Calculated properties

rigid-ion Morse (force field) run on barium tin titanium oxide Ba2SnTiO6 in P4/mmm finished: lowest optical phonon frequency at Γ (imaginary shown as negative) = 108.4 1/cm
PET-OMat-S (machine-learned potential) run on SnS2 (tin disulfide), isolated sheet finished: lowest optical phonon frequency at Γ (imaginary shown as negative) = 187.9 1/cm
PBE+D3(BJ) run on TiS2 in P-3m1, +3% biaxial strain in the (0001) plane, other dimensions held finished: lowest optical phonon frequency at Γ (imaginary shown as negative) = 131.1 1/cm
SevenNet-l3i5 (machine-learned potential) run on CSi2O6 in C2 finished: lowest optical phonon frequency at Γ (imaginary shown as negative) = 122.4 1/cm